Crystal  Symmetry  System  experiment  Method  Remark  Electron effective mass [mₑ]
SrMgTi2O6  I4mm  -  -  rSCAN  doubtful  0.90
KLaO2  R-3m  -  -  DFT-PBEsol  -  0.79
Sn3ZnO4  Cm  -  -  DFT-PBEsol  doubtful  1.90
hafnium titanate (HfTiO4)  P2_1/m  -  -  DFT-r2SCAN  -  1.52
2H-silicon carbide  P6_3mc  -1.5% uniaxial strain along [0001], other dimensions held  unstrained SiC (α, wurtzite, P63mc): electron mass = 0.6 m_e  DFT (LDA)  -  0.35
Ga2Al3P3As2  Cm  -4.5% biaxial strain in the (100) plane, other dimensions held  -  PBE+D3  -  0.33
Y3C2I  P-3m1  -  -  PW91  -  0.34
Ba4PdO6  R-3c  +2.4% biaxial strain in the (10-10) plane  -  DFT-PBE  doubtful  2.26
Pb3CdSe4  C2/m  +1.5% biaxial strain in the (100) plane  -  rSCAN  -  0.21
Sn2S3O12  R-3  -  -  rev-vdW-DF2  -  1.68
NaLiCrO4  Cmcm  +4.5% shear strain between [001] and [100]  -  DFT-PBEsol  -  5.55
beta-germanium nitride  -  -1% biaxial strain in the (0001) plane  -  r²SCAN+D3(BJ)  -  0.24
PbZnSSe  Pmm2  -  -  DFT-PBEsol  doubtful  0.42
ScGe2SbS5  P3m1  -  -  rev-vdW-DF2  doubtful  0.77
Ba2ZrSnO6  P4/mmm  -  -  DFT-r2SCAN  -  0.33
LuYAl2O6  P4/mmm  on the lattice of LaYAl2O6  -  DFT-r2SCAN  -  0.49
Ga2Al3Sb5  Imm2  -2.25% biaxial strain in the (100) plane, other dimensions held  -  DFT-PBEsol  doubtful  0.16
chromium(III) oxychloride (CrOCl)  -  two-dimensional crystal  -  DFT-r2SCAN  -  1.22
MgCdZn2O4  Pmm2  -3% biaxial strain in the (100) plane, other dimensions held  -  DFT-r2SCAN  -  0.23
Lu2GaAlO6  C2/m  -  -  LAK  -  0.41
AlBNAs  P-6m2  +1% biaxial strain in the (0001) plane, other dimensions held  -  LDA (VWN)  -  0.26
SnSiO4  P2  at 3 GPa  -  DFT-r2SCAN  -  0.38
HfSnS4  Pc  -  -  DFT-PBE  -  0.53
LaScAl2O6  Fm-3m  -  -  DFT-PBEsol  -  0.70